Computed values

r2SCAN gives Sr2ZnGeS5 in Cmce, no. 64 a magnetic moment of 0.00 Bohr magnetons per atom.